Calculated properties

With PBE, we obtain for ordered In0.5Ga0.25Al0.25N(11-20) surface in #156 (6.7 Å film) an ionization energy of 5.4 eV. With PBE, we obtain for chalcopyrite AgGaS2(110) surface in #122 (4.0 Å film) an ionization energy of 6.2 eV. Calculations on ordered In0.5Ga0.5N(100) surface in #31 (5.1 Å film) with HSE06@PBE yield an ionization energy of 6.1 eV. With optB86b-vdW, we obtain for tetragonal scheelite BiVO4(001) surface (11.6 Å film) an ionization energy of 7.4 eV.